Computed values

formula  space group  system  method  remark  surface energy σ [J m-2]
YPdSb  P63mc  (10-13) surface  r2SCAN+rVV10  -  1.33
Lu₂PtSi₃(112̄1) slab  P6/mmm  -  r2SCAN  -  1.46
K₂ZnSi₄(110) slab  P4̄m2  -  r2SCAN  -  0.22
CuZr2S4  Fd-3m  (111) surface  r2SCAN  -  0.77
GaCrS3  P31c  (10-11) surface  r2SCAN+rVV10  perhaps lowered by a distortion  0.93
NbPtAl  P63/mmc  (11-20) surface  r2SCAN  -  1.83
CaMgAlPN₄(010) slab  Pc  -  r2SCAN  -  1.30
Al₂SiO₂N₂(100) slab  P4₁22  -  r2SCAN  -  1.73
VRu₃Ir₂(001) slab  P1  -  r2SCAN  -  2.68
B₅CN₄(012) slab  Pmma  -  PBEsol  -  3.25
BeZnGe₂As₄(213) slab  I4̄  -  r2SCAN  may be polar  0.91
ZrBr₂(31̄0) slab  P1̄  -  r2SCAN+rVV10  -  0.21
TiWFe₄BeSi(102) slab  I4₁md  non-spin-polarized  r2SCAN  may be polar  3.21
PbBiMn2AlO8  Cm  (100) surface  r2SCAN+rVV10  -  0.35
K2CuAsS4  I-4  (301) surface  r2SCAN  perhaps lowered by a distortion  0.31
Nd₂Ir₂O₇(131) slab  Cmc2₁  -  r2SCAN  perhaps lowered by a distortion  0.94
CaCu2Sn  Fm-3m  (100) surface  r2SCAN  -  0.81
WPd₁₂(110) slab  Im3̄  -  r2SCAN  -  1.61
NbAs  I41md  (105) surface  r2SCAN  -  1.99
NbP  P63/mmc  (10-12) surface  r2SCAN  -  1.95
Na5In2Ga3O10  C2/m  (131) surface  r2SCAN  -  0.95
Ta₄RePt₂(010) slab  P2₁/m  -  r2SCAN  -  2.38
Pd₆SiSb(100) slab  Pmc2₁  -  r2SCAN  -  1.14
TiV₂Tc₂(102) slab  I4/mmm  -  r2SCAN  -  3.25
ZrNbN₂(001) slab  P4/nmm  -  r2SCAN  -  1.32
ordered Zr₀.₅Ti₀.₅Co₂(211) slab  F4̄3m  -  r2SCAN  -  2.48
NaBiS₂(111) slab  Fdd2  -  r2SCAN  -  0.37
Mn₂FePt₅(100) slab  P4/mmm  -  r2SCAN  -  2.12
cation-ordered orthorhombic ZnTiN₂(110) slab  -  -  r2SCAN  may be polar  1.82
Y₆CdTcSi₈O₂₈(101) slab  P1  -  r2SCAN  -  1.17
CuReO₄(114) slab  I4₁/a  -  r2SCAN+U+rVV10  -  0.34
Sr₂InMoO₅N(110) slab  Cmc2₁  -  r2SCAN  -  0.53